Simulation summary

According to r²SCAN+rVV10, the reaction C3H7Cl2Si* + H* → C3H8 + Cl2Si* at a full inhibitor layer of trichloro(propyl)silane (bound by Si(nPr)Cl3 + H* → SiC3H7Cl2* + HCl; 2.6 per nm²) on a-Si$_3$N$_4$ with 4.3 NH$_2$/nm² and 4.3 NH/nm² (1.16 nm² surface unit cell) (remark: one patch of a glass that a learned potential made; the slab has a lower form) has a Bader net atomic charge of the reacting N at the saddle point of -1.83 e, a Bader net atomic charge of the reacting H at the saddle point of 0.30 e, a Bader net atomic charge of the reacting Si at the saddle point of 3.01 e and a Bader net atomic charge of the reacting C at the saddle point of -0.55 e.